Computed values

1. BiInK2I6 (R3, no. 146): r²SCAN hole conductivity effective mass (directional harmonic mean) 0.236 m_0, highest zone-center phonon frequency of the computed cell 107.4 1/cm
2. ordered In0.5Al0.5P0.5Sb0.5 (P2221, no. 17): GGA-PBEsol V/N 26.9 Å^3/atom
3. Au2CsCl2I (P21/m, no. 11): r²SCAN m_e* 0.54 m_0
4. ordered Al0.75Ga0.25 (Pm-3m, no. 221): PET-OMAD-S (machine-learned potential) (remark: without LO-TO splitting) highest optical phonon frequency at Γ 280 1/cm
5. Rh2Mn (C2/m, no. 12): WC (remark: not the ground state) magnetization M 0.96 μB/atom
6. BiNa2KBr6 (R3, no. 146), +0.8% equibiaxial strain in (0001): TASK calculated electronic band gap 4.89 eV
7. SnPtPd2 (P4/mmm, no. 123): vdW-DF3-opt2 calculated electronic band gap 0.00 eV
8. LiNaTeO4 (I-4, no. 82), [110] axis strained uniaxially by +2.4%: revTPSS calculated smallest direct gap 3.485 eV
9. Mg3Sc4Zr (P4/mmm): r²SCAN basal-plane resistivity due to electron-phonon scattering at room temperature 39.88 micro-ohm cm, phonon resistivity ρ_ph parallel to c at room temperature 124.3 micro-ohm cm, λ_e-ph 0.483, 300 K electron mean free path 4.630 nm
10. Hg2Cd3MgSe2Te4 (P1, no. 1): HSE06 V/N 32.8 Å^3/atom
11. InScGaAl2N5 (Cm): PET-MAD-S 1.6 (machine-learned potential) enthalpy of formation -1.14 eV/atom
12. NiCo5 (P4/mmm, no. 123): HSE06 DOS near E_F (about ±0.2 eV) 0.416 states/eV per atom, degree of spin polarisation around E_F -42.03 %, maximum atom-resolved spin moment 2.023 μB
13. AgScSrSe3 (Cmcm, no. 63): GGA-PBEsol (remark: doubtful) average high-frequency dielectric constant 9.124, n_∞ (orientational average) 3.021
14. MgFeF6 (R-3): OFR2 magnetization M 0.50 μB/atom
15. HfSe2 (Pnma): r²SCAN (remark: without LO-TO splitting) highest optical phonon frequency at Γ 220 1/cm
16. InAlN2 (P3m1), +0.75% uniaxial strain along [0001]: HSE06 calculated electronic band gap 1.68 eV [measured: Al0.5In0.5N (alloy, wurtzite, P63mc): optical gap = 2.56 eV (film, sputtered on sapphire, degenerate n-type 10^20-10^21 cm-3, Burstein-Moss shifted)]